Calculations on the (010) face of Ti3InN in C2/m, monoclinic (film 4.1 angstroms in thickness) with HSE yield a density of states within about 0.2 eV of the Fermi level of 0.618 states/eV per atom. Calculations on the (11-20) face of Au2GeSb in R-3m, rhombohedral (film 4.0 angstroms in thickness) with LDA yield a density of states within about 0.2 eV of the Fermi level of 0.427 states/eV per atom.